reaction MoCp2Cl2* + Si* → MoCp2Cl* + SiCl* on Mo(110) precovered with 11.4 Si per nm², periodic surface cell of 1.75 square nanometres by harmonic transition-state theory on r²SCAN+rVV10//rev-vdW-DF2 (remark: the same calculation in rev-vdW-DF2 missed its lab check on clean surfaces' barriers; the surface itself rearranges; may be too fast, as any rise to the separated fragments isn't counted) -> common logarithm of the rate constant of the forward reaction in s⁻¹ per site, at 200 °C and unit coverages 3.0, common logarithm of the rate constant of the forward reaction in s⁻¹ per site, at 300 °C and unit coverages 4.9, common logarithm of the rate constant of the forward reaction in s⁻¹ per site, at 400 °C and unit coverages 6.2
reaction IrCp(CO)2* + O* → Ir(CO)2* + cyclo[CH(O)CHCHCHCH]* on Ir(100) by harmonic transition-state theory on rev-vdW-DF2 (remark: this method missed its lab check on barriers; an adsorbate's ring lies on the surface, and has nearly left its metal; a much lower path may exist) -> common logarithm of the rate constant of the forward reaction in s⁻¹ per site, at 200 °C and unit coverages -3.2, common logarithm of the rate constant of the forward reaction in s⁻¹ per site, at 300 °C and unit coverages -0.2, common logarithm of the rate constant of the forward reaction in s⁻¹ per site, at 400 °C and unit coverages 1.9
elementary step N2O* ⟶ NO* + N* on a Ru(0001) surface precovered with 2,3-dimethylbutadiene at 1.3 nm⁻², 1.59 nm² cell, dmbd: 2,3-dimethylbutadiene by harmonic transition-state theory on optB88-vdW//rev-vdW-DF2 (remark: the same calculation in rev-vdW-DF2 missed its lab check on clean surfaces' barriers) -> log10 of the forward rate constant in s⁻¹ at 200 °C 13.0, log10 of the forward rate constant in s⁻¹ at 300 °C 13.1, log10 of the forward rate constant in s⁻¹ at 400 °C 13.1, base-10 logarithm of the per-site reverse rate constant in s⁻¹ at 300 °C and unit coverages -7.1, common logarithm of the reaction probability per surface collision from the gas phase at 300 °C, layer blocking not included 0.0
the reaction Rh(C2H4)2(acac)* + O* → Rh(C2H4)2* + CH3C(O)2CHC(CH3)O* on Rh(100), acac: acetylacetonate by harmonic transition-state theory on RPBE//rev-vdW-DF2 (remark: only an estimate, as no saddle converged) -> common logarithm of the rate constant of the forward reaction in s⁻¹ per site, at 200 °C and unit coverages -2.5, common logarithm of the rate constant of the forward reaction in s⁻¹ per site, at 300 °C and unit coverages 0.2, common logarithm of the rate constant of the forward reaction in s⁻¹ per site, at 400 °C and unit coverages 2.1, base-10 logarithm of the per-site reverse rate constant in s⁻¹ at 300 °C and unit coverages -2.7